{"formula": "monoclinic Ni3NCl2I", "sg": "Pm", "xc": "DFT-r2SCAN", "remark": "doubtful", "average distance from the Ni site to its first coordination shell [angstrom]": 1.812}